Simulation summary

[DFT (LDA)] MoTe2, sheet, two layers, turned 180°, Te over a hollow: binding energy of the two layers = 0.184 J/m²